Calculated properties

1. tetragonal Nb2Al in I4/mcm, neutral Al vacancy (VAl), 24-atom cell: HSE06 density of states N(E) averaged over approximately EF ± 0.4 eV 0.588 states/eV per atom
2. rhombohedral SrLa3Rh8 in R3m: r²SCAN density of states N(E) averaged over approximately EF ± 0.4 eV 0.755 states/eV per atom
3. HfWNbC3 in P3m1, N substituting for C (next to 3 Hf and 3 W), 16.7% N: r²SCAN density of states N(E) averaged over approximately EF ± 0.4 eV 0.320 states/eV per atom
4. tetragonal ScPt2Si2 in P4/nmm, substitutional Ni impurity at the Si site (NiSi) (4-fold site), 1 in 16: N12 density of states N(E) averaged over approximately EF ± 0.4 eV 0.542 states/eV per atom
5. orthorhombic Mg3Ga13 in Amm2, neutral Ga vacancy (VGa) (site 1 of 7), 32-atom cell: r²SCAN+rVV10 density of states N(E) averaged over approximately EF ± 0.4 eV 0.365 states/eV per atom
6. tetragonal Y2Pd3Ga4Al in P-4m2, neutral Al-on-Ga antisite defect (AlGa) (site 1 of 3), 30-atom cell: PBEsol (remark: doubtful: it relaxed to a cell whose proportions differ from the given one's by over 8%) density of states N(E) averaged over approximately EF ± 0.4 eV 0.521 states/eV per atom
7. La4SbSe3 in I4/mmm: HSE06 density of states N(E) averaged over approximately EF ± 0.4 eV 0.438 states/eV per atom
8. triclinic Y6Bi2Sb3Te in P-1: BEEF-vdW density of states N(E) averaged over approximately EF ± 0.4 eV 0.244 states/eV per atom
9. tetragonal NbCuIn2 in P4/mmm, substitutional Mo impurity at the Nb site (MoNb), 1 in 8: r²SCAN density of states N(E) averaged over approximately EF ± 0.4 eV 0.328 states/eV per atom
10. Hf2S2SeTe in P1: HISS density of states N(E) averaged over approximately EF ± 0.4 eV 0.088 states/eV per atom
11. monoclinic Co4Ni2Pt3Cu in Cm: PBEsol density of states N(E) averaged over approximately EF ± 0.4 eV 1.103 states/eV per atom, spin polarization near the Fermi level -55.79 %, maximum local spin moment 1.858 μ_B, mixing energy relative to Co4Ni5Cu and Co4Pt5Cu in the Cm structure -30.62 meV per atom
12. tetragonal Sr2IrCoSi2 in P-4m2, substitutional Ru impurity at the Ir site (RuIr), 1 in 4: MS1 density of states N(E) averaged over approximately EF ± 0.4 eV 0.518 states/eV per atom
13. orthorhombic CaAu in Cmcm: r²SCAN density of states N(E) averaged over approximately EF ± 0.4 eV 0.496 states/eV per atom
14. NiAg2Cu4 in I4mm, neutral Ni vacancy, 35-atom cell: PBEsol density of states N(E) averaged over approximately EF ± 0.4 eV 0.430 states/eV per atom
15. monoclinic Ti3NbCo8 in Cm: HISS density of states N(E) averaged over approximately EF ± 0.4 eV 0.796 states/eV per atom
16. monoclinic Hf5MnSb2 in C2/c, neutral Mn-on-Sb antisite defect (MnSb), 32-atom cell: r²SCAN density of states N(E) averaged over approximately EF ± 0.4 eV 0.747 states/eV per atom, spin polarization near the Fermi level 14.60 %, maximum local spin moment 3.488 μ_B
17. cubic TaNbMoRh in F-43m, substitutional Ag impurity at the Rh site (AgRh), 1 in 8: HSE12s density of states N(E) averaged over approximately EF ± 0.4 eV 0.665 states/eV per atom
18. Zr6CuSb2 in P-62m: HSE03 density of states N(E) averaged over approximately EF ± 0.4 eV 0.651 states/eV per atom
19. tetragonal Zr2Cu2GeSiP2 in P-4m2, neutral P-on-Cu antisite defect (PCu) (site 2 of 2), 32-atom cell: HSE06 density of states N(E) averaged over approximately EF ± 0.4 eV 0.215 states/eV per atom
20. monoclinic Ti10B5CSi4 in Pm: HSE06 density of states N(E) averaged over approximately EF ± 0.4 eV 0.333 states/eV per atom
21. ZrTa3C4 in Pmmm, Sc substituting for Zr, 1 in 4: r²SCAN+SOC density of states N(E) averaged over approximately EF ± 0.4 eV 0.300 states/eV per atom
22. monoclinic Ta2MoCN2 in Pm: r²SCAN density of states N(E) averaged over approximately EF ± 0.4 eV 0.184 states/eV per atom
23. Pt2CuAl2 in P4/mbm: HSE06 density of states N(E) averaged over approximately EF ± 0.4 eV 0.183 states/eV per atom
24. tetragonal Sc2IrO6 in P4_2/mnm, substitutional Sr impurity at the Sc site (SrSc), 1 in 8: r²SCAN+SOC density of states N(E) averaged over approximately EF ± 0.4 eV 0.498 states/eV per atom